KSrP [F-43m]; hybrid DFT (HSE06); calculated band gap: 1.95 eV
MnIn4 [Im-3m]; MVS; calculated band gap: 0.00 eV